Calculated properties

When the ordered Sn0.8Ge0.2Se0.2Te0.8 (11-20) surface in R3m, #160 (t_film = 8.7 Å) is calculated with PBE (remark: doubtful: it includes the strain energy of another functional's geometry), the surface formation energy is 0.19 J m⁻².

When the (100) surface of B2Te5 in I4/m (3.8 Å film) is calculated with PET-OMAD-S+D3(BJ) (machine-learned potential) (remark: doubtful: the cell's symmetry or starting geometry may have kept it from a lower structure), the surface formation energy is 0.59 J m⁻².

We ran LDA on the AlB2-type ScB2 (11-20) surface (t_film = 7.8 Å) (remark: doubtful: it includes the strain energy of another functional's geometry) and found that its surface formation energy is 3.41 J m⁻².

Experimentally, the (110) surface of GaAs (F-43m) has a surface energy of 0.86 J/m² (zinc-blende, (110) face). We ran PBE on the ZB GaAs (110) surface (t_film = 16.3 Å) and found that its surface formation energy is 0.57 J m⁻².